Computed values

[DFT (PBEsol)] C49 zirconium disilicide, at 9 gigapascals: density of states within about 0.2 eV of the Fermi level = 0.194 states/eV per atom